Computed values

cubic BaZrO3, neutral Zr vacancy (VZr), supercell size: 40 atoms by LAK (remark: doubtful: the moment doesn't fit the electron count, so bands are partly filled on this k-mesh) -> net spin moment of the cell 3.331 μB, largest spin moment on one atom 0.437 μB
CaF2 (space group Fm-3m), neutral F vacancy, 24-atom cell by PBE+rVV10L -> net spin moment of the cell 1 μB, largest spin moment on one atom 0.044 μB
Sr2ZnMoO6 (space group I4/m), vanadium dopant on a Mo site, 1 out of 4 by r²SCAN (remark: doubtful) -> net spin moment of the cell 1 μB
ordered Ga0.6Al0.4As (space group P1), neutral As vacancy (VAs) (site 3 of 5), supercell size: 30 atoms by HSE (remark: doubtful) -> net spin moment of the cell 0.500 μB, largest spin moment on one atom 0.043 μB
α-quartz GeO2 (space group P3_221), neutral Ge vacancy (VGe), supercell size: 27 atoms by DFT-LDA -> net spin moment of the cell 4 μB
β-Si3N4, C dopant on a N site (CN) (site 2 of 2), 12.5% C doping by RPBE -> net spin moment of the cell 1 μB, largest spin moment on one atom 0.372 μB
Ge2SiN4 (space group Pm), neutral Si vacancy (site 2 of 2), 42-atom cell by GGA-PBEsol -> net spin moment of the cell 4 μB, largest spin moment on one atom 0.700 μB
ordered ZnSe0.75Te0.25 (space group P3m1), Cl dopant on a Se site (ClSe) (site 1 of 3), 16.7% Cl doping by RPBE (remark: doubtful) -> net spin moment of the cell 0.224 μB, largest spin moment on one atom 0.076 μB
Pb3ZrTi2O9 (space group P4mm), neutral O vacancy (site 6 of 6), 30-atom cell by GGA-PBE (remark: doubtful) -> net spin moment of the cell 0.128 μB, largest spin moment on one atom 0.026 μB
GeBi2Sb2Te7 (space group P3m1), Ti substituting for Sb (site 2 of 2), 1 in 6 by rev-vdW-DF2 -> net spin moment of the cell 0.984 μB, largest spin moment on one atom 0.793 μB
Bi1 Na1 Se1 Te1 (space group P3m1), sodium-site cobalt (5-fold site), 1/8 substitution by GGA-PBE -> net spin moment of the cell 2.002 μB, largest spin moment on one atom 1.994 μB
InGaAlP3 (space group P3m1), Cd dopant on an In site (CdIn), 1 out of 4 by r²SCAN+D3(BJ) (remark: doubtful: the moment doesn't fit the electron count, so bands are partly filled on this k-mesh) -> net spin moment of the cell 0.556 μB, largest spin moment on one atom 0.064 μB
GeSi5N8 (space group I-4), neutral N vacancy (next to 1 Ge and 2 Si), 28-atom cell by PBE+D3 -> net spin moment of the cell 1 μB, largest spin moment on one atom 0.414 μB
zinc-blende SiGe (space group F-43m), neutral Ge vacancy, 54-atom cell by GGA-PBEsol (remark: doubtful) -> net spin moment of the cell 0.246 μB, largest spin moment on one atom 0.014 μB
YSc2InN4 (space group I-4m2), Si dopant on a N site (SiN) (next to 2 In, 3 Sc and 1 Y), 1 out of 16 by r²SCAN (remark: doubtful) -> net spin moment of the cell 0.333 μB, largest spin moment on one atom 0.064 μB
Ga2AlP2As (space group P3m1), Si dopant on a P site (SiP) (next to 3 Al and 1 Ga), 1 out of 8 by HSE (remark: doubtful) -> net spin moment of the cell 0.000 μB, largest spin moment on one atom 0.000 μB
Al3BN4 (space group Cmc2_1), Zn dopant on an Al site (ZnAl) (site 2 of 2), 1 out of 18 by GGA-PBE -> net spin moment of the cell 0.926 μB, largest spin moment on one atom 0.097 μB
ordered W0.5Mo0.5STe (space group P-6m2), neutral S vacancy (VS), supercell size: 24 atoms by rev-vdW-DF2 (remark: doubtful: the moment doesn't fit the electron count, so bands are partly filled on this k-mesh) -> net spin moment of the cell 0.585 μB, largest spin moment on one atom 0.174 μB
Ge3N4 (space group I-43d), neutral N vacancy, 28-atom cell by GGA-PBEsol (remark: doubtful) -> net spin moment of the cell 0.101 μB, largest spin moment on one atom 0.004 μB
GaAlO3 (space group R32), neutral Ga vacancy (VGa), supercell size: 40 atoms by GGA-PBEsol -> net spin moment of the cell 3 μB, largest spin moment on one atom 0.380 μB
Al2H3P3O9 (space group P6_3/m), F dopant on an O site (FO) (2-fold site), 1 out of 18 by GGA-PBE -> net spin moment of the cell 1 μB, largest spin moment on one atom 0.105 μB
In3PAs2 (space group P3m1), neutral P vacancy (VP), supercell size: 24 atoms by GGA-PBE (remark: doubtful: the moment doesn't fit the electron count, so bands are partly filled on this k-mesh) -> net spin moment of the cell 0.758 μB, largest spin moment on one atom 0.052 μB
InAl2Sb2As (space group P3m1), S dopant on a Sb site (SSb) (next to 4 Al), 1 out of 8 by DFT-LDA (remark: doubtful) -> net spin moment of the cell 0.060 μB, largest spin moment on one atom 0.014 μB
LiNbO3-type LiTaO3, Hf dopant on a Ta site (HfTa), 12.5% Hf doping by GGA-PBEsol -> net spin moment of the cell 0.988 μB, largest spin moment on one atom 0.059 μB
α-LiAlO2, neutral F interstitial defect (F_i), biaxially strained by -0.75% in the (0001) plane ({111} in cubic notation), cell of 28 atoms by GGA-PBEsol -> net spin moment of the cell 1 μB, largest spin moment on one atom 0.421 μB
VCr2AlO6 (space group R3), Sn substituting for Al, 1 in 4 by r²SCAN (remark: not the ground state) -> net spin moment of the cell 33 μB, largest spin moment on one atom 2.478 μB
double perovskite Ba2NaOsO6, neutral O vacancy (VO), supercell size: 30 atoms by r²SCAN -> net spin moment of the cell 5 μB, largest spin moment on one atom 0.696 μB
Cd3SeTe2 (space group Cm), Sb dopant on a Se site (SbSe), 1 out of 5 by revPBE+D3 (remark: doubtful) -> net spin moment of the cell 0.238 μB, largest spin moment on one atom 0.078 μB
ordered KTa0.5Nb0.5O3 (space group Pm), Hf dopant on a Nb site (HfNb), 1 out of 4 by r²SCAN (remark: doubtful) -> net spin moment of the cell 1 μB
Mg2Hg2Se3Te (space group P3m1), Bi substituting for Te, 1 in 4 by PBEsol0 (remark: doubtful: the moment doesn't fit the electron count, so bands are partly filled on this k-mesh) -> net spin moment of the cell 1.5 μB, largest spin moment on one atom 0.309 μB
Zn2Mn3O8 (space group P6_3mc), neutral O vacancy (VO) (next to 3 Mn), supercell size: 26 atoms by PBEsol+U -> net spin moment of the cell 20 μB, largest spin moment on one atom 3.547 μB
cubic CaZrO3 (space group Pm-3m), Nb substituting for Zr, 25% Nb by GGA-PBEsol (remark: doubtful) -> net spin moment of the cell 0.001 μB, largest spin moment on one atom 0.000 μB